Calculated properties

Calculations on monoclinic sodium nickelate (under biaxial strain of +0.75% in the (001) plane) with r2SCAN yield a longest Na–neighbour distance in the first coordination sphere of 2.348 Å and an out-of-plane strain ε_⊥ for the (001) orientation of -0.441 %.

Calculations on NaTaI6 in #12 (under biaxial strain of -2% in the (010) plane) with HSE06+D3 yield a longest Na–neighbour distance in the first coordination sphere of 3.265 Å and an out-of-plane strain ε_⊥ for the (010) orientation of 0.837 %.